First-principles data

Within DFT (r2SCAN), Cs2CaCl2I2 (space group I4/mmm) is found to have a hole mass (harmonic mean over directions) of 1.301 m_e.
Within r2SCAN+rVV10, NbW₃Se₄Te₄ (space group Pm) is found to have a density of states within about 0.4 eV of the Fermi level of 0.347 states/eV per atom.
W substituting for Ag in AgBC4N4 (space group P-43m) (1 in 4) was studied in hybrid DFT (HSE06), where its computed widest gap near the Fermi level equals 2.227 eV, its net spin moment of the cell equals 1 μB and its largest spin moment on one atom equals 0.259 μB.
Within DFT (PBEsol), N substituting for O (NO) (next to 3 Ge) in TiGeO₄ (space group Pmmm) (N doping level: 6.25%) is found to have a net spin moment of the cell of 1 μB and a largest spin moment on one atom of 0.670 μB.
MnFe3Ni2 (space group P4mm) was studied in DFT (r2SCAN) (remark: doubtful: it relaxed to a cell whose proportions differ from the given one's by over 8%), where its volume equals 12 Å³ per atom.
Pb substituting for Nb in rock-salt NbC (space group Fm-3m) (1 in 16) was studied in hybrid DFT (HSE06) (remark: doubtful: it includes the strain energy of another functional's geometry), where its substitution energy equals 8.2 eV.
Within DFT (r2SCAN), GaAl₃AsP₂Bi (space group Cm) is found to have a transverse speed of sound in a polycrystal of 3.103 km/s and an elastic Debye temperature of 357.7 K.
the Cs₃ReO₄ (100) surface (space group I4̄2m) (13.4 Å thick) was studied in DFT (r2SCAN), where its mean distance to the nearest neighbour equals 2.249 Å, its distance between the film's outermost nuclei equals 12.22 Å and its shortest distance between two atoms equals 1.800 Å.
W substituting for Ta (WTa) in TaZn₃ (space group P4/mmm) (1-in-8 replacement) was studied in BEEF-vdW, where its density of states within about 0.4 eV of the Fermi level equals 0.296 states/eV per atom.
the Cu₂CdSiSSe₃ (010) surface (space group Cm) (8.0 Å thick) was studied in PET-OMAD-S (machine-learned potential), where its surface energy equals 0.5 J/m².
Within DFT (LDA), the Rb₂CdF₂Cl₂ (100) surface (space group I4/mmm) (6.9 Å thick) is found to have an ionization potential of 5.9 eV.
Within optPBE-vdW, the V₇W₂Mo₂ (001) surface (space group C2/m) (11.4 Å thick) (remark: doubtful: it includes the strain energy of another functional's geometry) is found to have a surface energy of 2.9 J/m².
Within WC, Ga₂Al₂PSbAs₂ (space group Pm) is found to have an energy of formation of -0.3 eV per atom.
Within DFT (PBEsol), the (10-10) surface of Mg3Y3PtSi2 (space group P-62m) (18.6 Å film) is found to have a surface energy of 1.4 J/m².
Fr₃KCl₄ (space group Cmmm) was studied in PET-MAD-S 1.6+D3(BJ) (machine-learned potential), where its shear modulus (Hill average) equals 4.04 GPa, its Young's modulus (Hill average) equals 11.08 GPa, its highest zone-centre vibration of the computed cell equals 123.3 cm⁻¹, its Poisson's ratio (Hill average) equals 0.370, its longitudinal speed of sound in a polycrystal equals 2.130 km/s and its transverse speed of sound in a polycrystal equals 0.968 km/s.
Within vdW-DF2, Hf₂ZrNi₄Si₄ (space group Immm) is found to have a volume of 15 Å³ per atom.